{"formula": "Fe2P2O7", "sg": "P-1, triclinic", "xc": "r2SCAN", "net magnetic moment μ [μ_B/atom]": 0.0}
{"formula": "MgI2O8", "sg": "P-1, triclinic", "xc": "r2SCAN", "net magnetic moment μ [μ_B/atom]": 0.0}
{"formula": "ZnB2S4", "sg": "I-4, tetragonal", "xc": "PBE", "net magnetic moment μ [μ_B/atom]": 0.0}
{"formula": "Ra2SiS4", "sg": "C2/m, monoclinic", "xc": "r2SCANh", "net magnetic moment μ [μ_B/atom]": 0.0}
{"formula": "LiOH", "sg": "P4/nmm, tetragonal", "xc": "HSE06", "net magnetic moment μ [μ_B/atom]": 0.0}
{"formula": "Ac2CuTiO6", "sg": "P21/c, monoclinic", "xc": "r2SCAN+U", "net magnetic moment μ [μ_B/atom]": 0.0}
{"formula": "Mn4Rh3Au", "sg": "I4/mmm, tetragonal", "xc": "r2SCAN", "net magnetic moment μ [μ_B/atom]": 0.0}
{"formula": "Fe3BN3", "sg": "P4mm, tetragonal", "xc": "r2SCAN", "remark": "the magnetic order is undecided", "net magnetic moment μ [μ_B/atom]": 0.5}